Computed values

α-cristobalite SiO2(101) slab with 4.9 single Si–OH groups per square nanometer of surface, reaction O-AlMe2* + AcOH → O-AlMe(OAc)* + CH4 (co-reactant's ligand exchange; following O-H* + AlMe3 → O-AlMe2* + CH4; the grafted Al is bonded to one O and one OH of the surface), A_cell = 1.63 nm²
functional: r2SCAN+rVV10
remark: includes a rearrangement of the surface
ZPE correction to the pre-reaction adsorption energy: 0.02 eV